lanthanum nickel telluride (La$_{5}$NiTe$_{2}$) (space group Pbam), (010)-oriented surface, 6.3 Å film | HSEsol (remark: doubtful: it includes the strain energy of another functional's geometry) | surface energy: 0.78 J/m2
MnCuSeTe (space group Cm), neutral Se vacancy (VSe), 32-atom cell | PBEsol+DMFT | largest long-lived d-shell local moment in the paramagnetic state: 4.358 μ_B | maximum equal-time d-shell moment: 4.413 μ_B
sodium silver zirconium selenide (NaAg$_{3}$ZrSe$_{4}$) (space group P$\bar{4}$3m) | PBEsol | calculated band gap E$_{g}$: 1.11 eV
yttrium nickel zinc arsenide (Y$_{2}$Ni$_{4}$ZnAs$_{3}$) (space group P$\bar{4}$m2) | r2SCAN | lattice parameter along the a axis: 3.997 Å | c lattice constant: 9.731 Å
VPt4Pd2 (space group C2/m) | r2SCAN+SOC | density of states N(E) averaged over approximately E$_{F}$ ± 0.4 eV: 0.946 states/eV per atom
LaAlGe, (110) film, about 8 Å thick, with Ga for the outermost Al | vdW-DF-cx | density of states N(E) averaged over approximately E$_{F}$ ± 0.2 eV: 0.470 states/eV per atom
Cr-Ru compound Cr$_{4}$Ru, (100) slab, about 10 Å thick ({210} on the underlying cubic axes), with Mn for the outermost Cr | PBEsol (remark: doubtful) | average nearest-neighbor distance ⟨d$_{NN}$⟩: 2.409 Å | thickness d from the bottommost to the topmost atom: 8.707 Å | d$_{NN}$ between a substituted site and the rest of the film: 2.399 Å
La3CoGa3Ge2 (space group P-62m), (10-10) surface, 18.6 Å film | HSE06 | net magnetic moment μ: 0.12 μB/atom
hafnium titanium vanadium nitride (HfTi$_{2}$V$_{2}$N$_{5}$) (space group I4/mmm), (110)-oriented surface, 4.2 Å film | r2SCAN+SOC | calculated band gap E$_{g}$: 0.00 eV
cubic Laves phase Rh$_{2}$Pu | r2SCAN | density of states N(E) averaged over approximately E$_{F}$ ± 0.4 eV: 2.054 states/eV per atom | spin polarization P close to the Fermi level: 81.42 % | maximum local spin moment: 5.260 μ_B
V3FeGaSe8 (space group R3m), neutral Fe-on-V antisite, 26-atom cell | PBEsol+DMFT (remark: doubtful: the cells may differ in a second way, such as a distortion that only some of them made, so their differences needn't come from the stated change) | largest long-lived d-shell local moment in the paramagnetic state: 1.950 μ_B | maximum equal-time d-shell moment: 2.451 μ_B
magnesium nickel silicide (MgNi$_{2}$Si$_{2}$) (space group I4/mmm), (100)-oriented surface, 9.5 Å film | r2SCAN | average nearest-neighbor distance ⟨d$_{NN}$⟩: 2.346 Å | slab thickness between the outermost nuclei: 7.998 Å | shortest interatomic distance: 2.202 Å
cadmium telluride (CdTe) (space group Pnma), (001)-oriented surface, 11.5 Å film | LDA | conduction band minimum below the vacuum level: 4.34 eV [experiment: CdTe (cubic, F-43m): electron affinity = 4.28 eV]
alpha-CTa$_{2}$(11$\bar{2}$0) (space group P$\bar{3}$m1), 6.2 Å film | r2SCAN | average nearest-neighbor distance ⟨d$_{NN}$⟩: 2.119 Å | slab thickness between the outermost nuclei: 4.558 Å | shortest interatomic distance: 2.095 Å
ZnGePAs (space group I2$_{1}$2$_{1}$2$_{1}$), B-on-Ge substitution (BGe), 1 in 8 | r2SCAN+D3(BJ) | energy of substitution: 0.97 eV
V5Ru2Fe (space group I4/mmm), (100) surface, 10.3 Å film | HSE06 | density of states N(E) averaged over approximately E$_{F}$ ± 0.2 eV: 0.522 states/eV per atom